Relaxed structures from a DFT study of these cases:
- a Si vacancy with added 3 H near the interface of Si3N4 on Si(001)
- a Si vacancy near the interface of Si3N4 on Si(001)

They can include metastable forms and reference structures, such as a clean host or a free molecule. Learned potentials proposed many of the starting structures, and made any amorphous part.

A periodic cell (H21N72Si162, net moment 1 μB), relaxed in r2SCAN:
255
Lattice="11.5491 0 0 0 11.5491 0 0.5542 0.4135 28.1478" pbc="T T T"
N 6.865 3.528 0.025
Si 6.565 8.95 0.041
N 11.403 5.028 0.093
N 6.56 10.638 0.122
H 0.111 5.991 0.275
N 4.042 3.929 0.465
N 4.162 0.225 0.573
Si 9.717 0.458 0.798
Si 9.924 4.558 0.978
Si 9.72 8.469 0.971
Si 2.484 3.457 1.145
Si 5.646 3.794 1.211
Si 2.554 11.518 1.236
Si 2.821 7.722 1.32
Si 5.65 11.414 1.411
Si 5.216 7.832 1.542
Si 9.971 2.368 2.216
Si 2.131 5.659 2.335
Si 9.772 6.389 2.372
Si 5.889 5.804 2.502
Si 9.634 10.206 2.481
Si 5.998 1.915 2.576
Si 2.17 9.634 2.57
Si 2.272 1.802 2.704
Si 5.72 9.676 2.927
Si 8.041 2.158 3.723
Si 0.191 6.049 3.688
Si 0.205 2.144 3.784
Si 7.876 6.044 3.764
Si 0.106 9.882 3.758
Si 3.97 5.766 3.88
Si 7.829 9.845 3.95
Si 4.151 1.926 4.054
Si 3.844 9.73 4.217
Si 0.19 4.106 5.102
Si 7.936 4.076 5.112
Si 0.179 7.92 5.121
Si 0.172 0.219 5.188
Si 7.9 0.266 5.224
Si 7.856 7.878 5.23
Si 4.052 3.924 5.297
Si 3.954 7.693 5.311
Si 4.01 0.117 5.491
Si 9.838 4.056 6.508
Si 9.823 7.846 6.523
Si 9.818 0.173 6.595
Si 2.068 4.027 6.558
Si 6.027 4.028 6.556
Si 2.023 7.838 6.601
Si 5.936 7.83 6.589
Si 2.017 0.196 6.685
Si 6.019 0.18 6.681
Si 9.828 2.15 7.909
Si 9.829 5.95 7.92
Si 9.818 9.744 7.92
Si 2.046 2.149 7.98
Si 5.987 2.143 7.974
Si 2.057 5.928 7.954
Si 5.975 5.928 7.954
Si 5.978 9.744 7.963
Si 2.068 9.755 7.963
Si 7.925 2.148 9.305
Si 4.016 2.151 9.285
Si 11.718 5.924 9.337
Si 4.011 5.955 9.278
Si 7.907 5.956 9.291
Si 7.907 9.711 9.307
Si 11.713 9.722 9.334
Si 4.021 9.758 9.289
Si 11.699 2.147 9.351
Si 7.937 11.702 10.548
Si 4.027 0.17 10.567
Si 11.712 11.702 10.6
Si 4.013 4.069 10.668
Si 7.916 4.081 10.688
Si 4.017 7.84 10.698
Si 7.878 7.812 10.737
Si 11.731 7.808 10.747
Si 11.738 4.056 10.753
Si 5.998 11.719 11.833
Si 2.103 11.716 11.918
Si 5.949 4.12 11.996
Si 9.809 11.665 11.964
Si 2.146 4.081 12.113
Si 9.813 4.064 12.097
Si 2.123 7.821 12.126
Si 5.919 7.822 12.102
Si 9.8 7.778 12.108
Si 5.972 2.101 13.128
Si 9.784 2.05 13.276
Si 2.051 2.061 13.258
Si 2.075 9.849 13.329
Si 5.984 9.873 13.267
Si 9.798 9.753 13.355
Si 2.155 5.933 13.627
Si 5.876 5.91 13.574
Si 9.805 5.913 13.596
H 4.693 2.088 13.886
Si 7.819 2.008 14.525
Si 11.719 2.016 14.594
Si 4.051 10.054 14.562
Si 7.862 9.735 14.677
Si 11.709 9.78 14.717
Si 7.811 5.841 14.921
Si 11.763 5.922 14.992
Si 4.028 5.995 15.167
H 4.137 1.46 15.439
H 3.86 3.198 15.439
Si 7.835 11.714 15.927
Si 4.13 8.276 15.987
Si 11.636 11.726 16.028
Si 7.846 3.735 16.073
Si 11.716 3.787 16.098
Si 7.772 7.862 16.149
Si 11.841 7.979 16.249
Si 4.018 11.765 16.209
Si 3.962 3.964 16.716
H 9.609 9.788 17.134
Si 9.672 0.679 17.284
Si 9.786 3.153 17.279
Si 9.741 8.3 17.311
Si 2.353 8.691 17.409
Si 6.042 11.678 17.429
Si 1.977 11.796 17.42
Si 5.923 8.533 17.487
Si 6.155 3.227 17.652
Si 1.797 3.335 17.754
N 6.122 10.118 18.228
N 2.093 10.252 18.277
N 6.282 1.553 18.465
N 1.619 1.654 18.495
N 2.767 7.443 18.56
N 5.656 7.361 18.742
H 6.364 6.631 18.782
N 9.799 4 18.871
H 11.58 7.192 18.915
H 6.877 10.074 18.925
N 6.649 4.341 18.952
N 1.32 4.547 18.957
N 4.013 5.105 19.446
Si 4.177 6.84 19.417
Si 9.917 11.159 19.406
N 11.121 9.894 19.454
Si 1.351 7.341 19.555
Si 9.815 8.715 19.619
Si 8.225 4.07 19.675
Si 11.321 4.254 19.766
Si 1.232 10.155 19.808
Si 0.775 1.374 20.059
N 8.737 10.078 20.126
N 10.661 0.875 20.229
Si 6.419 1.69 20.222
Si 5.37 4.306 20.196
Si 2.463 4.903 20.277
H 10.04 1.658 20.405
N 7.828 2.622 20.618
N 1.629 8.741 20.566
N 5.107 2.709 20.705
N 0.499 2.931 20.663
N 1.745 6.343 20.834
N 1.582 11.542 20.821
H 4.005 10.263 20.872
N 9.293 7.762 20.991
H 6.128 8.666 21.042
N 8.393 5.051 21.09
N 4.159 7.181 21.191
N 10.949 5.073 21.276
N 5.994 0.563 21.508
Si 2.582 7.736 21.541
H 6.519 5.799 21.608
Si 8.347 9.216 21.606
N 5.782 5.108 21.672
Si 9.594 6.153 21.687
N 6.621 9.217 21.744
N 3.091 4.38 21.82
N 3.989 10.399 21.885
Si 8.302 3.59 21.998
Si 11.249 3.492 22.051
Si 4.888 1.797 22.159
Si 4.286 5.711 22.219
Si 2.654 11.476 22.235
Si 5.702 10.573 22.294
N 3.173 1.578 22.366
N 9.786 2.778 22.385
H 11.599 8.765 22.49
Si 2.508 3.11 22.84
H 11.03 11.569 22.801
N 11.312 7.974 23.054
N 2.417 8.081 23.127
N 0.824 3.043 23.221
N 8.968 9.54 23.234
N 9.291 6.419 23.421
N 7.993 3.808 23.711
N 5.445 2.034 23.817
Si 9.822 8.085 23.833
N 2.103 10.839 23.813
N 10.896 11.523 23.811
N 8.226 0.943 23.857
Si 9.107 2.414 23.906
N 4.22 5.949 23.923
Si 1.108 7.431 23.94
N 6.055 10.823 24.004
N 1.359 5.789 24.096
H 4.441 7.923 24.245
Si 9.233 11.081 24.178
Si 2.674 9.249 24.328
Si 6.592 0.882 24.444
N 3.085 3.529 24.379
H 0.597 5.274 24.527
Si 8.393 5.327 24.481
N 4.308 8.822 24.698
Si 11.987 2.742 24.843
Si 2.827 5.204 24.751
Si 0.802 11.539 24.776
N 7.045 6.301 24.888
Si 5.498 5.64 25.022
N 10.28 2.51 25.075
Si 4.471 2.796 25.07
N 1.411 8.433 25.336
Si 5.564 9.77 25.289
N 1.297 1.484 25.534
N 10.102 8.395 25.557
N 5.243 4.138 25.793
N 11.95 4.082 25.905
N 8.815 10.836 25.855
N 9.118 4.886 26.011
N 11.89 10.714 26.149
N 6.582 1.009 26.188
N 3.93 1.729 26.314
Si 10.309 3.723 26.252
N 6.988 8.839 26.283
Si 11.668 9.036 26.267
Si 6.772 7.075 26.447
Si 8.825 9.224 26.355
N 2.817 5.337 26.491
N 4.755 10.579 26.524
N 5.197 6.518 26.575
Si 2.311 1.715 26.94
Si 5.043 0.634 27
H 4.045 10.037 26.998
Si 8.007 11.938 27.03
Si 4.446 5.061 27.074
Si 1.419 4.574 27.162
H 10.261 3.257 27.634
Si 8.587 5.083 27.681
N 7.795 6.583 27.691
Si 12.003 11.076 27.827
N 9.04 1.328 27.9
N 2.061 3.178 27.939
H 2.995 8.322 28.037
N 11.609 9.247 28.033
N 2.044 11.881 27.994
H 7.761 2.974 28.117
H 8.39 7.312 28.076
N 8.847 9.001 28.065

A periodic cell (H21N72Si162, charge +1), relaxed in r2SCAN:
255
Lattice="11.5491 0 0 0 11.5491 0 0.5542 0.4135 28.1478" pbc="T T T"
N 6.864 3.527 0.028
Si 6.566 8.95 0.043
N 11.405 5.026 0.1
N 6.562 10.638 0.128
H 0.099 5.994 0.27
N 4.039 3.929 0.467
N 4.158 0.221 0.577
Si 9.718 0.455 0.801
Si 9.923 4.553 0.979
Si 9.721 8.467 0.969
Si 2.481 3.454 1.145
Si 5.642 3.791 1.211
Si 2.55 11.515 1.238
Si 2.811 7.715 1.321
Si 5.646 11.409 1.414
Si 5.208 7.827 1.538
Si 9.966 2.363 2.222
Si 2.123 5.652 2.338
Si 9.767 6.385 2.375
Si 5.881 5.799 2.5
Si 9.629 10.197 2.488
Si 5.992 1.91 2.577
Si 2.158 9.625 2.573
Si 2.266 1.798 2.707
Si 5.711 9.667 2.928
Si 8.034 2.15 3.725
Si 0.181 6.037 3.693
Si 0.199 2.134 3.789
Si 7.867 6.035 3.761
Si 0.094 9.867 3.767
Si 3.963 5.755 3.879
Si 7.819 9.835 3.951
Si 4.144 1.917 4.054
Si 3.833 9.72 4.217
Si 0.176 4.095 5.11
Si 7.921 4.068 5.113
Si 0.162 7.901 5.136
Si 0.159 0.207 5.193
Si 7.887 0.256 5.223
Si 7.842 7.865 5.231
Si 4.041 3.913 5.297
Si 3.945 7.679 5.308
Si 3.999 0.105 5.49
Si 9.818 4.043 6.513
Si 9.797 7.821 6.534
Si 9.8 0.16 6.596
Si 2.058 4.014 6.559
Si 6.013 4.014 6.556
Si 2.017 7.823 6.603
Si 5.922 7.815 6.59
Si 2.005 0.183 6.684
Si 6.005 0.167 6.68
Si 9.799 2.136 7.911
Si 9.797 5.924 7.943
Si 9.797 9.728 7.917
Si 2.03 2.135 7.978
Si 5.968 2.128 7.973
Si 2.051 5.912 7.956
Si 5.957 5.91 7.957
Si 2.061 9.741 7.96
Si 5.965 9.729 7.96
Si 3.999 2.133 9.285
Si 7.895 2.129 9.314
Si 11.675 2.138 9.338
Si 4.002 5.933 9.287
Si 7.867 5.917 9.32
Si 11.707 5.916 9.331
Si 4.012 9.743 9.288
Si 7.886 9.691 9.309
Si 11.695 9.702 9.315
Si 4.008 11.703 10.568
Si 7.913 11.682 10.554
Si 11.679 11.682 10.563
Si 3.984 4.04 10.68
Si 7.85 4.032 10.734
Si 11.706 4.048 10.736
Si 4.007 7.823 10.695
Si 7.864 7.793 10.738
Si 11.72 7.799 10.742
Si 2.055 11.696 11.872
Si 5.972 11.692 11.851
Si 9.794 11.652 11.95
Si 5.871 4.042 12.078
Si 2.104 4.074 12.096
Si 9.786 4.066 12.082
Si 2.116 7.811 12.12
Si 5.906 7.788 12.1
Si 9.789 7.765 12.104
Si 2.016 2.031 13.234
Si 6.009 2.006 13.238
Si 9.819 2.051 13.239
Si 9.793 9.745 13.342
Si 2.05 9.849 13.309
Si 5.996 9.833 13.265
Si 2.136 5.922 13.615
Si 5.871 5.885 13.58
Si 9.796 5.907 13.593
H 3.148 1.907 14.179
H 4.976 1.759 14.303
Si 7.912 2.01 14.519
Si 4.036 10.113 14.516
Si 11.695 2.025 14.584
Si 7.869 9.726 14.682
Si 11.696 9.771 14.71
Si 7.81 5.835 14.925
Si 11.754 5.921 14.989
Si 4.022 5.973 15.129
H 3.943 2.974 15.579
Si 7.88 11.718 15.912
Si 4.127 8.317 15.981
Si 11.608 11.727 15.997
Si 7.863 3.732 16.075
Si 11.724 3.792 16.095
Si 7.778 7.858 16.151
Si 11.833 7.978 16.245
Si 4.027 11.756 16.202
Si 3.988 3.89 16.766
H 9.609 9.792 17.131
Si 9.685 0.689 17.304
Si 9.8 3.163 17.29
Si 9.743 8.306 17.319
Si 1.923 0.287 17.396
Si 2.346 8.698 17.389
Si 6.099 11.717 17.413
Si 5.93 8.556 17.475
Si 6.183 3.234 17.671
Si 1.8 3.344 17.762
N 6.128 10.15 18.2
N 2.104 10.287 18.231
N 6.314 1.56 18.47
N 1.597 1.663 18.486
N 2.779 7.457 18.539
N 5.659 7.389 18.729
H 6.386 6.681 18.799
N 9.813 4.013 18.875
H 11.595 7.213 18.909
H 6.85 10.107 18.933
N 6.668 4.355 18.957
N 1.329 4.559 18.957
N 4.026 5.12 19.439
Si 4.187 6.855 19.412
N 11.145 9.906 19.442
Si 9.934 11.166 19.42
Si 1.368 7.358 19.545
Si 9.834 8.723 19.626
Si 8.241 4.083 19.685
Si 11.332 4.267 19.773
Si 1.257 10.177 19.797
Si 0.776 1.384 20.071
N 8.759 10.085 20.131
Si 6.437 1.698 20.235
Si 5.381 4.318 20.198
N 10.668 0.88 20.25
Si 2.475 4.919 20.277
H 10.044 1.655 20.453
N 1.667 8.763 20.54
N 7.842 2.632 20.622
N 5.12 2.717 20.701
N 0.51 2.943 20.665
N 1.758 6.363 20.825
N 1.604 11.557 20.811
H 4.02 10.283 20.872
N 9.307 7.769 20.991
N 8.406 5.061 21.098
H 6.132 8.663 21.056
N 4.174 7.194 21.185
N 10.964 5.084 21.281
N 6.005 0.572 21.511
Si 2.6 7.754 21.535
H 6.533 5.806 21.615
Si 8.359 9.222 21.611
N 5.791 5.119 21.672
Si 9.608 6.163 21.695
N 6.633 9.229 21.74
N 3.101 4.392 21.816
N 4 10.409 21.885
Si 8.313 3.601 22.006
Si 11.26 3.502 22.057
Si 4.897 1.807 22.162
Si 4.296 5.722 22.222
Si 2.667 11.487 22.24
Si 5.713 10.581 22.3
N 3.183 1.59 22.363
N 9.797 2.787 22.388
H 11.602 8.793 22.516
Si 2.517 3.12 22.841
H 11.033 11.577 22.804
N 11.316 7.98 23.05
N 2.421 8.094 23.12
N 0.833 3.049 23.222
N 8.976 9.545 23.237
N 9.3 6.424 23.427
N 8.001 3.814 23.714
N 5.451 2.04 23.819
Si 9.829 8.089 23.84
N 2.109 10.848 23.811
N 10.902 11.527 23.814
N 8.232 0.949 23.86
Si 9.115 2.418 23.91
N 4.227 5.958 23.924
Si 1.115 7.438 23.935
N 6.063 10.829 24.008
N 1.367 5.795 24.091
H 4.446 7.926 24.246
Si 9.238 11.086 24.184
Si 2.68 9.257 24.327
Si 6.598 0.888 24.449
N 3.094 3.538 24.378
H 0.604 5.284 24.528
Si 8.399 5.332 24.486
N 4.314 8.828 24.694
Si 11.994 2.749 24.845
Si 2.833 5.211 24.752
Si 0.807 11.545 24.779
N 7.05 6.306 24.891
Si 5.503 5.645 25.026
N 10.287 2.514 25.078
Si 4.475 2.801 25.074
N 1.416 8.439 25.331
Si 5.569 9.773 25.291
N 1.303 1.49 25.536
N 10.107 8.4 25.561
N 5.247 4.143 25.796
N 11.954 4.091 25.904
N 8.818 10.84 25.86
N 9.121 4.888 26.017
N 6.585 1.012 26.193
N 11.895 10.717 26.15
N 3.933 1.735 26.317
Si 10.315 3.728 26.254
N 6.992 8.842 26.286
Si 11.673 9.039 26.267
Si 8.828 9.228 26.358
N 2.819 5.342 26.493
Si 6.776 7.078 26.451
N 4.757 10.581 26.525
N 5.199 6.522 26.578
Si 2.313 1.718 26.942
Si 5.043 0.636 27.003
H 4.046 10.039 26.997
Si 8.008 11.939 27.035
Si 4.447 5.065 27.076
Si 1.422 4.578 27.163
H 10.27 3.258 27.637
Si 8.586 5.082 27.684
N 7.796 6.583 27.698
Si 12.005 11.076 27.829
N 9.04 1.33 27.906
N 2.059 3.181 27.94
H 2.983 8.311 28.039
N 11.611 9.247 28.034
N 2.042 11.884 27.996
H 7.759 2.973 28.117
H 8.393 7.311 28.08
N 8.849 9.002 28.068

A periodic cell (H21N72Si162, net moment 1 μB), relaxed in r2SCAN:
255
Lattice="11.5491 0 0 0 11.5491 0 0.5542 0.4135 28.1478" pbc="T T T"
N 6.864 3.526 0.027
Si 6.565 8.948 0.044
N 11.403 5.026 0.095
N 6.56 10.636 0.124
H 0.106 5.99 0.275
N 4.04 3.928 0.466
N 4.16 0.222 0.575
Si 9.716 0.455 0.801
Si 9.923 4.553 0.98
Si 9.72 8.466 0.972
Si 2.482 3.454 1.146
Si 5.643 3.791 1.212
Si 2.551 11.515 1.238
Si 2.816 7.718 1.321
Si 5.648 11.41 1.414
Si 5.211 7.827 1.541
Si 9.969 2.364 2.219
Si 2.127 5.655 2.336
Si 9.77 6.385 2.374
Si 5.884 5.8 2.502
Si 9.632 10.2 2.485
Si 5.995 1.911 2.578
Si 2.165 9.629 2.572
Si 2.268 1.799 2.706
Si 5.716 9.67 2.928
Si 8.037 2.152 3.725
Si 0.187 6.042 3.692
Si 0.202 2.138 3.789
Si 7.871 6.038 3.763
Si 0.101 9.872 3.764
Si 3.966 5.759 3.881
Si 7.824 9.837 3.951
Si 4.147 1.92 4.055
Si 3.84 9.722 4.218
Si 0.184 4.1 5.107
Si 7.928 4.07 5.113
Si 0.172 7.909 5.13
Si 0.165 0.211 5.192
Si 7.893 0.258 5.224
Si 7.849 7.869 5.231
Si 4.047 3.917 5.298
Si 3.949 7.685 5.31
Si 4.004 0.109 5.492
Si 9.828 4.049 6.511
Si 9.81 7.83 6.529
Si 9.809 0.164 6.597
Si 2.063 4.019 6.56
Si 6.019 4.02 6.558
Si 2.022 7.828 6.605
Si 5.929 7.82 6.591
Si 2.012 0.187 6.686
Si 6.012 0.171 6.682
Si 9.811 2.142 7.907
Si 9.813 5.936 7.934
Si 9.805 9.731 7.918
Si 2.037 2.14 7.981
Si 5.977 2.134 7.975
Si 2.055 5.918 7.959
Si 5.966 5.918 7.958
Si 2.066 9.746 7.965
Si 5.971 9.735 7.964
Si 4.007 2.139 9.288
Si 7.911 2.139 9.309
Si 11.683 2.14 9.342
Si 4.008 5.941 9.289
Si 7.887 5.936 9.309
Si 11.713 5.918 9.337
Si 7.896 9.699 9.31
Si 11.702 9.706 9.323
Si 4.018 9.75 9.294
Si 4.015 0.163 10.574
Si 7.918 11.692 10.55
Si 11.685 11.685 10.574
Si 3.998 4.051 10.68
Si 7.879 4.057 10.713
Si 11.719 4.05 10.744
Si 4.013 7.83 10.702
Si 7.869 7.802 10.743
Si 11.729 7.801 10.751
Si 5.986 11.708 11.848
Si 2.063 11.694 11.885
Si 5.91 4.077 12.046
Si 9.797 11.653 11.953
Si 2.119 4.071 12.105
Si 9.797 4.064 12.089
Si 2.124 7.815 12.134
Si 5.912 7.809 12.111
Si 9.795 7.77 12.109
Si 2.012 2.032 13.245
Si 6.015 2.055 13.197
Si 9.805 2.047 13.253
Si 2.071 9.852 13.328
Si 5.98 9.861 13.274
Si 9.796 9.748 13.352
Si 2.15 5.92 13.626
Si 5.871 5.898 13.582
Si 9.801 5.907 13.598
H 3.123 1.887 14.213
H 4.919 1.923 14.186
Si 7.889 2.005 14.525
Si 11.689 2.013 14.59
Si 4.047 10.114 14.562
Si 7.865 9.732 14.678
Si 11.706 9.775 14.715
Si 7.811 5.837 14.926
Si 11.761 5.919 14.994
Si 4.027 5.974 15.16
H 3.94 3.021 15.532
Si 7.856 11.713 15.925
Si 4.126 8.3 15.974
Si 11.636 11.722 16.021
Si 7.859 3.73 16.075
Si 11.724 3.783 16.098
Si 4.026 0.289 16.188
Si 7.772 7.862 16.151
Si 11.842 7.978 16.25
Si 3.985 3.897 16.739
H 9.611 9.787 17.137
Si 9.683 0.676 17.294
Si 9.797 3.152 17.286
Si 9.742 8.299 17.314
Si 1.978 0.262 17.409
Si 2.359 8.702 17.403
Si 6.05 11.705 17.409
Si 5.919 8.55 17.476
Si 6.172 3.223 17.665
Si 1.806 3.327 17.759
N 6.118 10.139 18.207
N 2.096 10.266 18.267
N 6.302 1.554 18.471
N 1.613 1.652 18.496
N 2.775 7.452 18.553
N 5.657 7.38 18.736
H 6.376 6.662 18.788
N 9.809 4.003 18.876
H 11.588 7.198 18.912
H 6.864 10.098 18.914
N 6.663 4.346 18.956
N 1.33 4.545 18.956
N 4.024 5.114 19.446
Si 4.183 6.849 19.414
Si 9.923 11.16 19.413
Si 1.36 7.348 19.549
N 11.128 9.895 19.456
Si 9.821 8.716 19.622
Si 8.236 4.073 19.681
Si 11.331 4.257 19.769
Si 1.241 10.162 19.805
Si 0.775 1.374 20.063
N 8.744 10.079 20.129
N 10.663 0.874 20.243
Si 6.43 1.691 20.227
Si 5.38 4.312 20.197
Si 2.472 4.909 20.274
H 10.041 1.656 20.419
N 7.837 2.624 20.624
N 1.641 8.748 20.559
N 5.117 2.714 20.706
N 0.504 2.933 20.665
N 1.752 6.349 20.828
N 1.588 11.545 20.822
H 4.009 10.266 20.874
N 9.299 7.764 20.994
H 6.133 8.673 21.039
N 8.401 5.053 21.096
N 4.166 7.186 21.191
N 10.959 5.076 21.279
N 6 0.567 21.512
Si 2.589 7.741 21.538
H 6.526 5.804 21.613
Si 8.352 9.218 21.608
N 5.788 5.113 21.674
Si 9.602 6.156 21.691
N 6.626 9.22 21.745
N 3.096 4.385 21.819
N 3.994 10.402 21.887
Si 8.308 3.593 22.003
Si 11.255 3.494 22.053
Si 4.893 1.801 22.16
Si 4.292 5.715 22.219
Si 2.659 11.48 22.237
Si 5.707 10.576 22.296
N 3.179 1.582 22.366
N 9.792 2.782 22.39
H 11.6 8.77 22.494
Si 2.512 3.113 22.839
H 11.031 11.572 22.803
N 11.314 7.975 23.054
N 2.419 8.084 23.125
N 0.829 3.044 23.222
N 8.971 9.54 23.237
N 9.296 6.419 23.425
N 7.996 3.809 23.714
N 5.448 2.036 23.819
Si 9.825 8.085 23.836
N 2.107 10.842 23.814
N 10.899 11.524 23.813
N 8.229 0.944 23.86
Si 9.111 2.414 23.909
N 4.223 5.952 23.924
Si 1.111 7.433 23.939
N 6.059 10.824 24.006
N 1.362 5.79 24.095
H 4.443 7.922 24.246
Si 9.235 11.081 24.182
Si 2.677 9.251 24.326
Si 6.594 0.883 24.446
N 3.089 3.531 24.379
H 0.6 5.276 24.527
Si 8.396 5.327 24.484
N 4.31 8.823 24.698
Si 11.99 2.743 24.844
Si 2.83 5.205 24.751
Si 0.805 11.54 24.778
N 7.047 6.301 24.891
Si 5.5 5.64 25.024
N 10.283 2.509 25.078
Si 4.472 2.797 25.072
N 1.413 8.434 25.334
Si 5.566 9.77 25.29
N 1.3 1.485 25.536
N 10.104 8.395 25.56
N 5.245 4.138 25.795
N 11.952 4.085 25.905
N 8.816 10.836 25.858
N 9.12 4.885 26.015
N 6.583 1.008 26.191
N 11.892 10.714 26.15
N 3.931 1.73 26.316
Si 10.312 3.723 26.254
N 6.99 8.838 26.285
Si 11.67 9.036 26.267
Si 6.774 7.074 26.449
Si 8.826 9.224 26.357
N 2.818 5.338 26.492
N 4.756 10.579 26.524
N 5.198 6.518 26.577
Si 2.312 1.715 26.941
Si 5.043 0.633 27.002
H 4.045 10.037 26.998
Si 8.007 11.937 27.034
Si 4.446 5.061 27.075
Si 1.421 4.574 27.163
H 10.267 3.254 27.636
Si 8.587 5.08 27.683
N 7.796 6.581 27.694
Si 12.003 11.075 27.828
N 9.039 1.327 27.904
N 2.059 3.178 27.939
H 2.99 8.317 28.038
N 11.609 9.246 28.033
N 2.043 11.88 27.995
H 7.76 2.972 28.12
H 8.391 7.309 28.079
N 8.847 8.999 28.067
